[r2SCAN+rVV10] unsupported 2-cation-layer Hf0.5Zr0.5O2 (111) slab cleaved from the centrosymmetric orthorhombic Pbcn phase, 4.9 x 5.7 x 5.2 Å reference cell for hkl, interleaved Hf and Zr planes, uncovered surfaces (remark: not checked against measurements; it may have no barrier to the lower form; only metastable): average bond length in cation layer 1 from the surface with the higher vacuum level = 2.054 angstrom, average bond length in cation layer 2 from the surface with the higher vacuum level = 2.077 angstrom
[r2SCAN+rVV10] unsupported 8-cation-layer HfO2 (101) slab cleaved from the centrosymmetric orthorhombic Pbcn phase, indexed with a = 4.9 Å, b = 5.7 Å, c = 5.2 Å, coverage of 2 H2O per 41 Å² on each surface (remark: not checked against measurements): layer-averaged bond length for cation layer 1 (layer 1 outermost, both faces averaged) = 2.062 angstrom, layer-averaged bond length for cation layer 2 (layer 1 outermost, both faces averaged) = 2.096 angstrom, layer-averaged bond length for cation layer 3 (layer 1 outermost, both faces averaged) = 2.081 angstrom, layer-averaged bond length for cation layer 4 (layer 1 outermost, both faces averaged) = 2.082 angstrom